First-principles data

| Crystal | Symmetry | Theory | Volume [Å³/atom] |
|---|---|---|---|
| C9H12O5 | P21, #4 | r²SCAN+rVV10 | 8.4 |